Relaxed structures from a DFT study of these cases:
- an N vacancy with added F near the interface of h-BN on monolayer MoS2
- an N vacancy near the interface of h-BN on monolayer MoS2

They can include metastable forms and reference structures, such as a clean host or a free molecule. Learned potentials proposed many of the starting structures, and made any amorphous part.

A periodic cell (B126FMo26N126S52, charge +1), relaxed in r2SCAN+rVV10:
331
Lattice="11.4384 0 0 0 19.8119 0 0 0 16.3476" pbc="T T T"
S 4.542 0.617 1.54
S 1.458 1.378 1.539
S 0.576 4.423 1.546
S 2.781 6.704 1.539
S 11.134 7.464 1.537
S 8.056 8.224 1.542
S 4.978 8.987 1.532
S 1.897 9.754 1.523
S 10.257 10.515 1.522
S 7.178 11.278 1.522
S 4.097 12.043 1.517
S 1.018 12.806 1.514
S 9.379 13.569 1.516
S 6.298 14.332 1.516
S 3.217 15.092 1.516
S 0.139 15.854 1.517
S 8.498 16.619 1.521
S 5.419 17.38 1.524
S 2.339 18.14 1.524
S 10.695 18.905 1.53
S 7.617 19.67 1.539
S 9.813 2.141 1.551
S 6.74 2.902 1.567
S 3.662 3.66 1.551
S 8.931 5.181 1.564
S 5.861 5.939 1.563
Mo 2.779 0.101 3.088
Mo 11.136 0.865 3.094
Mo 8.057 1.626 3.106
Mo 4.979 2.389 3.106
Mo 1.899 3.152 3.099
Mo 10.257 3.916 3.106
Mo 7.177 4.676 3.116
Mo 4.098 5.439 3.103
Mo 1.018 6.203 3.093
Mo 9.377 6.963 3.1
Mo 6.296 7.726 3.098
Mo 3.216 8.489 3.084
Mo 0.138 9.251 3.08
Mo 8.497 10.012 3.082
Mo 5.415 10.775 3.077
Mo 2.336 11.538 3.071
Mo 10.698 12.298 3.071
Mo 7.618 13.061 3.071
Mo 4.537 13.822 3.07
Mo 1.458 14.583 3.07
Mo 9.818 15.344 3.072
Mo 6.738 16.106 3.074
Mo 3.658 16.866 3.075
Mo 0.578 17.628 3.078
Mo 8.937 18.39 3.083
Mo 5.858 19.151 3.087
S 4.539 0.6 4.647
S 1.46 1.368 4.646
S 2.776 6.719 4.644
S 11.142 7.479 4.642
S 8.058 8.24 4.646
S 4.971 9.005 4.639
S 1.896 9.766 4.631
S 10.261 10.525 4.631
S 7.176 11.287 4.63
S 4.093 12.049 4.627
S 1.018 12.808 4.626
S 9.38 13.568 4.626
S 6.297 14.329 4.627
S 3.216 15.087 4.627
S 0.139 15.847 4.628
S 8.498 16.608 4.631
S 5.417 17.367 4.633
S 2.338 18.127 4.635
S 10.696 18.89 4.639
S 7.616 19.649 4.645
S 9.82 2.132 4.655
S 6.737 2.893 4.664
S 3.658 3.661 4.655
S 0.583 4.429 4.651
S 8.941 5.189 4.661
S 5.854 5.952 4.659
N 7.158 4.626 7.835
N 6.339 0.379 7.923
B 9.063 1.324 7.944
B 6.612 1.795 7.9
N 7.975 2.265 7.891
N 5.521 2.737 7.891
B 8.246 3.683 7.879
B 5.797 4.155 7.873
N 9.61 4.153 7.89
B 3.345 4.626 7.92
B 0.894 5.097 7.931
N 4.705 5.098 7.872
N 2.255 5.569 7.916
B 9.881 5.57 7.886
B 7.43 6.041 7.872
N 11.244 6.041 7.901
B 4.98 6.513 7.886
N 8.793 6.514 7.876
B 2.529 6.985 7.906
N 6.341 6.987 7.887
B 0.077 7.457 7.91
N 3.89 7.457 7.907
N 1.439 7.928 7.91
B 9.063 7.928 7.928
N 10.426 8.4 7.932
B 4.164 8.871 7.947
B 1.711 9.343 7.93
N 0.621 10.286 7.942
B 0.893 11.701 7.944
N 2.256 12.172 7.942
B 2.528 13.587 7.94
B 0.076 14.059 7.941
N 1.438 14.531 7.925
B 1.711 15.947 7.949
B 5.795 17.361 7.95
N 7.157 17.832 7.939
B 7.429 19.248 7.933
B 2.528 0.381 8.033
B 0.077 0.852 8.029
N 3.888 0.852 7.999
N 10.426 1.795 7.989
B 4.161 2.267 7.957
B 1.711 2.74 8.008
N 3.072 3.21 7.973
B 10.698 3.212 7.956
N 0.622 3.682 7.979
B 6.614 8.4 7.953
N 7.975 8.872 7.977
N 5.524 9.343 7.987
N 3.074 9.814 7.95
B 10.697 9.815 7.96
B 8.246 10.286 8.016
B 5.797 10.757 8.021
N 9.608 10.758 8.005
B 3.346 11.229 7.968
N 7.157 11.229 8.048
N 4.707 11.7 8.007
B 9.88 12.172 7.993
B 7.429 12.643 8.031
N 11.241 12.644 7.953
B 4.979 13.114 7.996
N 8.79 13.115 8.011
N 6.34 13.586 8.015
N 3.89 14.058 7.957
B 9.063 14.53 7.977
B 6.612 15.001 7.979
N 10.425 15.003 7.951
B 4.162 15.474 7.955
N 7.974 15.473 7.968
N 5.523 15.945 7.957
N 3.072 16.419 7.956
B 10.698 16.418 7.958
N 0.621 16.891 7.968
B 8.246 16.889 7.952
N 9.609 17.362 7.96
B 3.344 17.834 7.983
B 0.894 18.305 8.011
N 4.705 18.305 7.966
N 2.255 18.778 8.024
B 9.881 18.777 7.979
N 11.243 19.249 8.025
B 4.978 19.72 7.963
N 8.792 19.72 7.95
N 1.438 1.325 8.051
N 7.472 6.004 10.946
N 8.301 3.602 10.984
N 5.807 4.08 10.956
B 6.388 6.925 11.046
N 6.649 1.733 11.124
N 4.193 2.199 11.147
B 8.018 2.208 11.078
B 5.555 2.68 11.068
N 10.739 3.143 11.149
B 9.639 4.08 11.072
N 3.373 4.562 11.134
B 4.742 5.022 11.051
N 9.914 5.505 11.112
N 5.018 6.447 11.099
B 8.821 6.456 11.053
N 9.105 7.872 11.131
N 6.65 8.345 11.127
N 2.563 0.315 11.243
B 6.379 0.324 11.198
N 0.114 0.786 11.232
B 3.925 0.787 11.21
B 1.475 1.257 11.233
N 9.104 1.254 11.151
B 10.463 1.729 11.178
N 1.747 2.674 11.216
B 3.107 3.146 11.168
B 0.656 3.617 11.196
N 0.926 5.034 11.209
B 2.289 5.503 11.192
B 11.271 5.975 11.187
N 2.566 6.919 11.212
N 0.113 7.392 11.216
B 3.932 7.388 11.183
B 1.475 7.863 11.231
B 10.463 8.339 11.197
N 4.2 8.806 11.215
B 8.013 8.812 11.158
N 1.749 9.278 11.245
B 5.562 9.283 11.195
B 3.111 9.75 11.24
N 10.738 9.754 11.233
B 0.66 10.224 11.247
N 8.286 10.226 11.221
N 5.833 10.697 11.234
B 9.648 10.697 11.235
N 3.383 11.166 11.248
B 7.195 11.169 11.235
B 4.744 11.639 11.247
N 9.92 12.112 11.249
N 7.468 12.584 11.249
B 7.194 17.772 11.248
B 4.744 18.243 11.248
N 9.918 18.711 11.244
N 7.466 19.186 11.227
B 11.279 19.182 11.246
N 5.016 19.658 11.225
B 8.829 19.655 11.211
B 7.191 4.566 11.327
N 0.932 11.639 11.252
B 2.294 12.11 11.252
B 11.281 12.582 11.252
N 5.016 13.055 11.253
B 8.83 13.055 11.251
N 2.566 13.525 11.253
B 6.378 13.527 11.252
N 0.115 13.997 11.252
B 3.927 13.997 11.253
B 1.476 14.468 11.254
N 9.101 14.47 11.254
N 6.65 14.941 11.254
B 10.463 14.94 11.254
N 4.199 15.412 11.254
B 8.012 15.412 11.255
N 1.748 15.883 11.255
B 5.561 15.884 11.255
B 3.11 16.355 11.255
N 10.735 16.354 11.256
B 0.658 16.825 11.256
N 8.284 16.828 11.253
N 5.833 17.299 11.253
B 9.646 17.297 11.253
N 3.382 17.77 11.254
N 0.93 18.24 11.256
B 2.292 18.712 11.254
F 7.167 4.606 12.774
N 1.444 1.317 14.43
N 7.164 11.213 14.431
B 2.536 0.376 14.451
B 0.081 0.847 14.465
N 3.898 0.849 14.497
N 10.428 1.788 14.539
B 1.716 2.732 14.479
N 3.08 3.202 14.541
N 0.623 3.672 14.508
B 0.9 5.085 14.548
N 1.445 7.913 14.543
N 10.428 8.382 14.541
B 4.171 8.854 14.529
N 7.98 8.853 14.531
B 1.717 9.328 14.529
N 5.533 9.323 14.493
N 3.08 9.799 14.512
B 10.701 9.798 14.508
N 0.626 10.271 14.523
B 8.252 10.268 14.466
B 5.803 10.739 14.456
N 9.613 10.742 14.471
B 3.352 11.214 14.507
B 0.899 11.687 14.533
N 4.714 11.684 14.472
N 2.262 12.158 14.54
B 9.885 12.158 14.49
B 7.435 12.628 14.456
N 11.247 12.631 14.531
B 4.985 13.1 14.493
N 8.796 13.102 14.479
N 6.346 13.573 14.478
N 3.896 14.046 14.535
B 9.069 14.518 14.517
B 6.618 14.989 14.515
N 10.431 14.992 14.544
B 4.168 15.463 14.539
N 7.98 15.463 14.525
B 1.716 15.937 14.544
N 5.529 15.935 14.537
N 3.079 16.409 14.536
B 10.704 16.41 14.533
N 0.628 16.883 14.521
B 8.252 16.88 14.538
B 5.801 17.352 14.539
N 9.614 17.354 14.528
B 3.351 17.826 14.503
N 7.163 17.825 14.55
B 0.9 18.299 14.477
N 4.713 18.298 14.518
N 2.262 18.771 14.46
B 9.886 18.772 14.51
N 11.248 19.242 14.464
B 4.985 19.715 14.536
N 6.346 0.375 14.598
B 9.065 1.321 14.612
B 4.174 2.263 14.588
B 10.697 3.204 14.588
B 3.358 4.615 14.611
N 2.264 5.556 14.554
N 11.246 6.026 14.593
B 2.536 6.97 14.564
B 0.081 7.441 14.56
N 3.9 7.44 14.587
B 9.066 7.907 14.602
B 6.621 8.377 14.578
B 2.534 13.574 14.551
B 0.081 14.047 14.551
N 1.444 14.52 14.569
B 7.435 19.242 14.568
N 8.796 19.716 14.55
B 6.618 1.79 14.711
N 9.611 4.141 14.747
B 9.884 5.556 14.703
B 4.989 6.498 14.699
N 6.351 6.968 14.737
N 7.98 2.26 14.764
N 5.529 2.732 14.751
N 4.716 5.084 14.756
N 8.795 6.498 14.752
B 8.246 3.678 14.889
B 5.811 4.146 14.888
B 7.435 6.02 14.881
N 7.164 4.615 15.145

A periodic cell (B126FMo26N126S52, charge +1), relaxed in r2SCAN+rVV10:
331
Lattice="11.4384 0 0 0 19.8119 0 0 0 16.3476" pbc="T T T"
S 4.601 0.028 1.527
S 1.52 0.789 1.528
S 9.876 1.553 1.534
S 6.798 2.318 1.542
S 3.723 3.077 1.543
S 0.639 3.839 1.543
S 1.962 9.165 1.545
S 10.315 9.925 1.542
S 7.237 10.685 1.548
S 4.159 11.448 1.538
S 1.078 12.214 1.528
S 9.438 12.975 1.527
S 6.359 13.738 1.527
S 3.278 14.503 1.522
S 0.2 15.266 1.519
S 8.56 16.029 1.52
S 5.48 16.792 1.521
S 2.399 17.553 1.52
S 10.758 18.315 1.521
S 7.679 19.079 1.525
S 8.994 4.602 1.555
S 5.921 5.364 1.57
S 2.843 6.122 1.556
S 11.196 6.884 1.551
S 8.112 7.642 1.569
S 5.042 8.401 1.569
Mo 11.198 0.276 3.082
Mo 8.118 1.039 3.087
Mo 5.039 1.8 3.091
Mo 1.96 2.561 3.092
Mo 10.317 3.326 3.098
Mo 7.238 4.087 3.11
Mo 4.16 4.849 3.109
Mo 1.08 5.613 3.104
Mo 9.438 6.376 3.111
Mo 6.357 7.137 3.121
Mo 3.279 7.9 3.109
Mo 0.2 8.664 3.098
Mo 8.558 9.424 3.105
Mo 5.477 10.186 3.104
Mo 2.397 10.95 3.089
Mo 10.758 11.711 3.085
Mo 7.678 12.472 3.087
Mo 4.596 13.236 3.082
Mo 1.518 13.999 3.077
Mo 9.879 14.759 3.076
Mo 6.8 15.521 3.077
Mo 3.718 16.283 3.075
Mo 0.639 17.044 3.075
Mo 9 17.805 3.076
Mo 5.919 18.567 3.079
Mo 2.839 19.327 3.079
S 4.598 0.016 4.637
S 1.519 0.776 4.638
S 9.877 1.538 4.643
S 6.797 2.298 4.649
S 10.323 9.94 4.648
S 4.152 11.465 4.644
S 1.077 12.226 4.636
S 9.442 12.986 4.636
S 6.358 13.748 4.636
S 3.275 14.51 4.632
S 0.199 15.269 4.631
S 8.561 16.029 4.631
S 5.478 16.79 4.631
S 2.397 17.549 4.631
S 10.759 18.308 4.632
S 7.68 19.069 4.635
S 3.72 3.06 4.65
S 0.641 3.828 4.65
S 9 4.592 4.659
S 5.917 5.353 4.667
S 2.84 6.121 4.66
S 11.203 6.889 4.656
S 8.122 7.65 4.666
S 5.035 8.413 4.665
S 1.957 9.179 4.65
S 7.239 10.701 4.651
N 6.32 7.17 7.84
N 6.319 0.565 7.944
B 6.591 1.98 7.938
N 5.502 2.924 7.926
B 5.774 4.339 7.906
N 7.137 4.81 7.902
N 4.684 5.282 7.896
B 7.408 6.228 7.889
B 4.958 6.699 7.878
N 8.772 6.698 7.903
B 2.507 7.171 7.928
B 0.056 7.642 7.943
N 3.867 7.642 7.876
N 1.417 8.113 7.927
B 9.043 8.114 7.894
B 6.592 8.586 7.872
N 10.406 8.585 7.91
B 4.142 9.058 7.886
N 7.955 9.058 7.875
B 1.691 9.529 7.912
N 5.503 9.531 7.883
N 3.052 10.001 7.909
B 10.677 10.001 7.913
N 0.601 10.473 7.915
B 8.226 10.473 7.924
B 5.775 10.944 7.949
N 9.588 10.945 7.929
B 3.325 11.416 7.95
B 0.873 11.888 7.934
N 11.221 12.831 7.945
B 1.69 16.131 7.949
B 10.676 16.604 7.946
N 0.6 17.076 7.93
B 0.872 18.491 7.948
B 4.957 0.093 7.953
N 8.771 0.094 7.962
B 2.506 0.566 7.98
B 0.056 1.038 8.007
N 3.867 1.038 7.964
N 1.417 1.511 8.019
B 9.043 1.509 7.982
N 10.405 1.982 8.025
B 4.14 2.453 7.962
N 7.954 2.452 7.956
B 1.69 2.925 8.031
N 3.05 3.397 7.998
B 10.677 3.397 8.035
B 8.225 3.868 7.955
N 9.588 4.34 8.001
B 3.323 4.812 7.961
B 0.872 5.285 8.018
N 2.233 5.755 7.981
B 9.86 5.756 7.97
N 11.222 6.226 7.994
N 7.137 11.416 7.971
N 4.686 11.887 7.987
N 2.236 12.359 7.956
B 9.859 12.36 7.959
B 7.408 12.83 8.015
B 4.959 13.301 8.026
N 8.77 13.302 8.004
B 2.508 13.774 7.977
B 0.056 14.246 7.95
N 3.869 14.245 8.019
N 1.418 14.717 7.953
B 9.042 14.717 7.997
B 6.591 15.187 8.04
N 10.403 15.189 7.958
B 4.141 15.659 8.009
N 7.952 15.66 8.019
N 5.502 16.131 8.029
N 3.052 16.603 7.97
B 8.225 17.074 7.984
B 5.774 17.545 7.991
N 9.586 17.547 7.955
B 3.324 18.018 7.962
N 7.136 18.018 7.978
N 4.685 18.49 7.966
N 2.234 18.963 7.956
B 9.86 18.962 7.959
B 7.408 19.433 7.958
N 11.222 19.436 7.965
N 0.6 3.869 8.056
N 6.32 13.773 8.053
N 6.635 8.548 10.947
N 7.463 6.145 10.992
N 4.969 6.624 10.961
B 5.55 9.469 11.048
N 5.811 4.276 11.131
B 7.18 4.752 11.086
B 4.717 5.223 11.074
B 8.801 6.623 11.079
N 2.535 7.105 11.139
B 3.904 7.566 11.056
N 9.076 8.049 11.117
N 4.18 8.99 11.102
B 7.983 9 11.055
N 8.267 10.416 11.132
N 5.812 10.888 11.129
N 9.08 1.442 11.249
N 6.628 1.918 11.232
N 4.178 2.389 11.23
B 7.991 2.386 11.217
N 1.725 2.858 11.247
B 5.541 2.868 11.204
B 3.087 3.33 11.214
N 10.714 3.329 11.238
B 0.637 3.8 11.239
N 8.265 3.797 11.159
B 9.625 4.272 11.185
N 3.355 4.742 11.152
N 0.908 5.217 11.222
B 2.269 5.689 11.173
N 9.901 5.687 11.156
B 11.256 6.16 11.203
N 0.088 7.577 11.215
B 1.451 8.046 11.197
B 10.434 8.518 11.192
N 1.728 9.463 11.216
B 3.094 9.931 11.186
N 10.713 9.935 11.219
B 0.638 10.406 11.235
B 9.625 10.882 11.2
N 3.363 11.349 11.219
B 7.175 11.356 11.16
N 0.911 11.822 11.249
B 4.724 11.826 11.198
B 2.273 12.293 11.245
N 9.9 12.297 11.237
N 7.448 12.769 11.224
N 4.995 13.241 11.238
B 8.81 13.24 11.239
B 6.357 13.712 11.239
N 4.995 0.031 11.258
B 8.808 0.029 11.258
N 2.544 0.501 11.259
B 6.356 0.503 11.253
N 0.092 0.971 11.26
B 3.906 0.974 11.252
B 1.454 1.443 11.258
B 10.441 1.913 11.251
B 6.353 7.111 11.331
B 11.261 12.767 11.251
N 2.545 13.709 11.253
N 0.095 14.182 11.257
B 3.906 14.183 11.252
B 1.456 14.653 11.257
N 9.082 14.655 11.253
N 6.63 15.127 11.254
B 10.443 15.126 11.256
N 4.178 15.598 11.258
B 7.992 15.598 11.255
N 1.728 16.068 11.258
B 5.54 16.07 11.258
B 3.089 16.541 11.259
N 10.715 16.54 11.257
B 0.639 17.011 11.258
N 8.264 17.013 11.259
N 5.812 17.485 11.26
B 9.626 17.483 11.259
N 3.361 17.956 11.259
B 7.174 17.956 11.26
N 0.91 18.426 11.259
B 4.723 18.428 11.26
B 2.272 18.898 11.26
N 9.897 18.898 11.26
N 7.446 19.371 11.258
B 11.259 19.368 11.261
F 6.327 7.156 12.779
N 0.611 3.85 14.433
N 6.331 13.745 14.437
B 4.968 0.072 14.545
N 8.782 0.074 14.535
B 2.518 0.546 14.514
B 0.067 1.019 14.487
N 3.88 1.018 14.527
N 1.43 1.492 14.472
B 9.053 1.492 14.516
N 10.416 1.963 14.471
B 4.152 2.435 14.544
B 1.703 2.908 14.459
N 3.065 3.381 14.505
B 10.686 3.379 14.467
N 9.596 4.321 14.536
B 0.884 5.265 14.479
N 2.247 5.735 14.543
N 11.229 6.205 14.505
B 0.067 7.617 14.546
N 0.612 10.445 14.549
B 3.339 11.387 14.537
N 7.148 11.385 14.546
B 0.885 11.86 14.535
N 4.701 11.855 14.503
N 2.248 12.331 14.517
B 9.869 12.33 14.517
B 7.419 12.8 14.477
N 11.232 12.803 14.53
B 4.971 13.271 14.461
N 8.781 13.275 14.48
B 2.52 13.746 14.509
B 0.066 14.219 14.537
N 3.881 14.216 14.472
N 1.429 14.69 14.541
B 9.053 14.69 14.495
B 6.603 15.161 14.457
N 10.414 15.163 14.536
B 4.153 15.633 14.491
N 7.964 15.635 14.481
N 5.514 16.106 14.475
N 3.064 16.578 14.534
B 8.236 17.051 14.519
B 5.786 17.522 14.514
N 9.598 17.525 14.549
B 3.335 17.995 14.542
N 7.147 17.995 14.526
N 4.697 18.467 14.539
N 2.246 18.941 14.545
B 9.871 18.942 14.54
B 7.42 19.412 14.542
N 11.233 19.415 14.532
N 6.33 0.545 14.554
B 6.603 1.962 14.572
N 7.964 2.436 14.552
N 5.513 2.907 14.603
B 8.233 3.854 14.61
B 3.341 4.796 14.592
B 9.864 5.737 14.585
B 2.526 7.147 14.614
N 1.432 8.088 14.556
N 10.414 8.558 14.595
B 1.704 9.502 14.569
N 3.067 9.972 14.596
B 10.687 9.973 14.567
B 8.234 10.439 14.614
B 5.788 10.909 14.592
N 9.596 10.915 14.552
B 1.701 16.107 14.552
B 10.687 16.579 14.556
N 0.612 17.052 14.574
B 0.884 18.469 14.553
B 5.786 4.322 14.712
N 8.778 6.673 14.744
B 9.052 8.088 14.706
B 4.156 9.03 14.71
N 7.148 4.793 14.761
N 4.697 5.264 14.753
N 3.883 7.616 14.762
N 7.963 9.03 14.762
N 5.518 9.5 14.752
B 7.414 6.21 14.889
B 4.978 6.678 14.893
B 6.602 8.552 14.892
N 6.332 7.145 15.15

A periodic cell (B126FMo26N126S52, net moment 1 μB), relaxed in r2SCAN+rVV10:
331
Lattice="11.4384 0 0 0 19.8119 0 0 0 16.3476" pbc="T T T"
S 4.2 0.272 1.521
S 1.118 1.036 1.525
S 9.478 1.802 1.533
S 6.403 2.562 1.534
S 3.32 3.323 1.534
S 0.235 4.086 1.544
S 5.523 5.606 1.548
S 2.438 6.367 1.542
S 4.642 8.647 1.54
S 1.556 9.408 1.536
S 9.916 10.166 1.542
S 6.84 10.929 1.534
S 3.758 11.694 1.525
S 0.68 12.456 1.524
S 9.04 13.219 1.524
S 5.958 13.983 1.519
S 2.88 14.746 1.516
S 11.241 15.509 1.516
S 8.161 16.273 1.516
S 5.079 17.034 1.515
S 2 17.796 1.516
S 10.36 18.562 1.518
S 7.281 19.323 1.52
S 8.6 4.846 1.56
S 10.794 7.126 1.557
S 7.72 7.886 1.561
Mo 10.798 0.523 3.08
Mo 7.72 1.284 3.084
Mo 4.64 2.046 3.084
Mo 1.56 2.809 3.09
Mo 9.918 3.571 3.101
Mo 6.84 4.333 3.103
Mo 3.76 5.096 3.097
Mo 0.68 5.859 3.103
Mo 9.038 6.62 3.113
Mo 5.959 7.382 3.104
Mo 2.88 8.145 3.094
Mo 11.238 8.906 3.101
Mo 8.158 9.668 3.102
Mo 5.078 10.431 3.088
Mo 2 11.192 3.083
Mo 10.359 11.953 3.085
Mo 7.278 12.717 3.081
Mo 4.198 13.479 3.075
Mo 1.121 14.24 3.074
Mo 9.48 15.003 3.074
Mo 6.399 15.765 3.072
Mo 3.32 16.525 3.071
Mo 0.242 17.287 3.072
Mo 8.6 18.049 3.073
Mo 5.519 18.81 3.073
Mo 2.44 19.571 3.075
S 4.2 0.26 4.633
S 1.119 1.023 4.637
S 9.477 1.783 4.643
S 6.399 2.545 4.644
S 3.321 3.311 4.645
S 4.636 8.659 4.649
S 1.564 9.42 4.647
S 6.833 10.945 4.645
S 3.757 11.707 4.637
S 0.683 12.467 4.636
S 9.039 13.23 4.635
S 5.955 13.992 4.631
S 2.879 14.751 4.629
S 11.242 15.512 4.629
S 8.159 16.274 4.628
S 5.078 17.032 4.628
S 2 17.792 4.628
S 10.359 18.553 4.63
S 7.279 19.313 4.631
S 0.242 4.076 4.653
S 8.598 4.837 4.661
S 5.519 5.603 4.655
S 2.443 6.37 4.652
S 10.802 7.131 4.661
S 7.716 7.892 4.662
S 9.921 10.181 4.651
B 9.176 1.401 7.93
B 6.723 1.873 7.94
N 8.085 2.344 7.911
B 8.359 3.759 7.89
B 5.905 4.231 7.932
N 9.72 4.23 7.898
N 7.267 4.702 7.878
B 9.993 5.647 7.895
B 7.543 6.12 7.865
N 11.355 6.118 7.915
B 5.088 6.591 7.91
N 8.903 6.591 7.852
B 2.638 7.062 7.939
N 6.45 7.063 7.871
B 0.187 7.534 7.911
N 4 7.534 7.917
N 1.55 8.005 7.92
B 9.176 8.006 7.894
B 6.725 8.48 7.896
N 10.538 8.479 7.902
B 4.273 8.95 7.914
N 8.086 8.951 7.91
B 1.821 9.421 7.924
N 5.635 9.422 7.922
N 3.184 9.893 7.923
B 10.809 9.893 7.948
N 0.732 10.365 7.945
B 3.457 11.308 7.945
B 1.821 16.024 7.939
N 3.184 16.496 7.929
N 0.732 16.968 7.946
B 3.456 17.912 7.949
B 7.541 19.326 7.941
N 8.903 19.798 7.934
B 2.639 0.459 8.008
N 6.451 0.459 7.951
B 0.189 0.93 7.986
N 4 0.931 8.014
N 1.55 1.402 8.028
N 10.538 1.873 7.96
B 4.272 2.346 8.015
B 1.821 2.817 8.034
N 5.633 2.817 7.971
N 3.183 3.289 8.044
B 10.81 3.288 7.956
N 0.733 3.76 8.005
B 3.454 4.703 8
B 1.004 5.175 7.973
N 4.816 5.175 7.955
N 2.366 5.646 7.985
B 8.359 10.365 7.977
B 5.908 10.837 7.97
N 9.72 10.836 7.996
N 7.269 11.308 8.012
B 1.004 11.78 7.966
N 4.819 11.78 7.973
N 2.366 12.251 7.951
B 9.992 12.251 8.026
B 7.542 12.722 8.041
N 11.353 12.723 8.005
B 5.091 13.194 7.988
B 2.639 13.666 7.951
N 6.452 13.665 8.03
B 0.187 14.137 7.989
N 4.001 14.137 7.957
N 1.548 14.609 7.951
B 9.174 14.608 8.035
B 6.724 15.08 8.011
N 10.535 15.081 8.007
B 4.273 15.552 7.95
N 8.085 15.552 8.022
N 5.635 16.024 7.97
B 10.808 16.495 7.972
B 8.357 16.966 7.98
B 5.907 17.439 7.958
N 9.719 17.439 7.966
N 7.268 17.91 7.957
B 1.005 18.383 7.958
N 4.817 18.384 7.954
N 2.367 18.856 7.969
B 9.992 18.854 7.95
N 11.354 19.327 7.964
B 5.089 19.799 7.972
N 8.903 13.194 8.059
N 7.511 6.106 10.857
B 7.259 4.681 11.001
N 10.014 5.636 11.024
B 6.431 7.069 11.001
N 9.187 8.024 11.025
N 8.36 3.762 11.09
N 5.903 4.222 11.097
B 9.738 4.244 11.086
B 4.814 5.171 11.128
B 11.351 6.113 11.117
N 5.082 6.59 11.095
N 6.728 8.471 11.091
B 10.533 8.479 11.117
B 8.109 8.947 11.087
B 6.456 0.455 11.24
N 0.192 0.928 11.243
B 4.004 0.925 11.249
B 1.554 1.399 11.246
N 9.179 1.402 11.222
N 6.729 1.873 11.209
B 10.542 1.873 11.212
N 4.276 2.339 11.232
B 8.092 2.346 11.181
N 1.827 2.813 11.235
B 5.633 2.808 11.185
B 3.186 3.283 11.226
N 10.816 3.284 11.164
B 0.738 3.759 11.192
N 3.461 4.701 11.202
N 1.013 5.171 11.173
B 2.366 5.646 11.201
N 2.638 7.061 11.214
N 0.19 7.533 11.166
B 3.993 7.533 11.181
B 1.544 8.003 11.213
N 4.278 8.946 11.21
N 1.826 9.42 11.233
B 5.641 9.418 11.183
B 3.184 9.891 11.239
N 10.816 9.897 11.175
B 0.735 10.364 11.222
N 8.363 10.367 11.164
N 5.912 10.832 11.226
B 9.727 10.836 11.192
B 7.275 11.306 11.213
N 1.011 11.78 11.246
B 4.823 11.776 11.248
N 9.998 12.253 11.236
N 7.546 12.722 11.243
B 11.359 12.723 11.245
B 8.908 13.194 11.244
N 7.546 19.326 11.249
N 5.095 19.796 11.25
B 8.908 19.799 11.245
N 2.643 0.455 11.254
B 8.897 6.586 11.303
N 3.461 11.305 11.252
B 2.371 12.25 11.254
N 5.095 13.192 11.254
N 2.644 13.665 11.255
B 6.457 13.664 11.252
N 0.193 14.138 11.252
B 4.006 14.136 11.255
B 1.555 14.608 11.254
N 9.18 14.61 11.252
N 6.729 15.08 11.254
B 10.542 15.081 11.252
N 4.278 15.551 11.254
B 8.091 15.552 11.253
N 1.827 16.024 11.253
B 5.64 16.023 11.254
B 3.189 16.494 11.254
N 10.814 16.496 11.252
B 0.737 16.967 11.253
N 8.363 16.968 11.253
N 5.912 17.438 11.253
B 9.725 17.439 11.253
N 3.461 17.909 11.254
B 7.274 17.91 11.253
N 1.009 18.382 11.254
B 4.823 18.381 11.253
B 2.371 18.852 11.255
N 9.996 18.855 11.252
B 11.358 19.325 11.252
F 8.589 6.479 12.737
N 3.204 3.3 14.429
N 8.924 13.197 14.433
B 2.66 0.47 14.475
N 6.472 0.469 14.525
B 0.208 0.942 14.501
N 4.022 0.942 14.463
N 1.57 1.413 14.456
B 6.745 1.885 14.546
N 10.557 1.886 14.536
B 4.295 2.358 14.458
B 1.841 2.829 14.452
N 5.657 2.83 14.511
N 0.751 3.771 14.511
B 3.477 4.714 14.478
N 2.385 5.655 14.494
B 2.661 7.068 14.54
N 3.206 9.896 14.546
N 0.752 10.367 14.543
B 5.931 10.838 14.525
N 9.741 10.837 14.525
B 3.478 11.311 14.531
N 7.293 11.307 14.487
B 1.024 11.782 14.517
N 4.841 11.782 14.508
N 2.387 12.255 14.529
B 10.012 12.252 14.47
B 7.563 12.723 14.45
N 11.373 12.726 14.483
B 5.112 13.197 14.499
B 2.659 13.67 14.537
N 6.474 13.668 14.461
B 0.207 14.142 14.501
N 4.022 14.142 14.535
N 1.569 14.615 14.541
B 9.195 14.612 14.458
B 6.745 15.084 14.483
N 10.556 15.086 14.486
B 4.294 15.558 14.545
N 8.106 15.557 14.472
N 5.656 16.029 14.526
B 10.829 16.502 14.521
N 0.752 16.976 14.549
B 8.378 16.973 14.512
B 5.927 17.446 14.535
N 9.74 17.446 14.525
B 3.476 17.92 14.544
N 7.289 17.918 14.533
B 1.025 18.393 14.533
N 4.838 18.392 14.536
N 2.388 18.866 14.521
B 10.012 18.863 14.536
B 7.561 19.335 14.54
N 11.374 19.337 14.523
B 5.11 19.809 14.508
N 8.923 19.808 14.547
B 9.195 1.413 14.563
N 8.106 2.357 14.597
B 10.827 3.303 14.587
B 5.932 4.245 14.606
B 1.021 5.186 14.558
N 4.84 5.185 14.551
B 5.117 6.598 14.626
N 4.025 7.539 14.561
N 1.569 8.01 14.577
B 4.297 8.953 14.568
B 1.842 9.425 14.558
N 5.66 9.423 14.586
B 10.828 9.893 14.589
B 8.381 10.362 14.57
B 1.841 16.031 14.556
N 3.204 16.503 14.568
B 8.378 3.772 14.707
N 9.741 4.243 14.735
N 11.373 6.124 14.702
B 0.208 7.539 14.671
B 6.748 8.481 14.701
N 10.557 8.481 14.718
N 8.111 8.952 14.724
N 7.288 4.713 14.767
B 10.012 5.659 14.85
N 6.474 7.067 14.773
B 7.569 6.128 14.879
B 9.198 8.007 14.852
N 8.932 6.6 15.087
